Computed values

The recoil ejection of O from the surface of rearranged form of fluorinated β-Ga2O3(010), with terminal F and bridging F (kick along the outward normal to the O atom, which has 4 O-Ga bonds to the surface and lies 3.01 Å below the highest atom, 1.37 nm² cell at 0 K, one trajectory after a recoil of 11.9 eV) was studied in r2SCAN molecular dynamics, where its net upward shift of the oxygen atom 4.58 fs into the trajectory equals 0.54 Å, its net upward shift of the oxygen atom 9.69 fs into the trajectory equals 1.06 Å, its net upward shift of the oxygen atom 15.37 fs into the trajectory equals 1.53 Å, its net upward shift of the oxygen atom 23.47 fs into the trajectory equals 2.03 Å, its net upward shift of the oxygen atom 34 fs into the trajectory equals 2.52 Å and its net upward shift of the oxygen atom 47.88 fs into the trajectory equals 3.06 Å.